Computed values

tetragonal In2Au4PBi (I4/mmm) was studied in AM05 (remark: doubtful: it includes the strain energy of another functional's geometry), where its E_f equals 0.05 eV per atom.